stannite Cu₂HgSnSe₄ (I4̄2m), substitutional niobium impurity at the tin site, on 1 of 4 sublattice sites
functional: GGA-PBEsol
remark: doubtful
total spin magnetic moment of the cell: 0.357 Bohr magnetons
largest on-site spin moment: 0.177 Bohr magnetons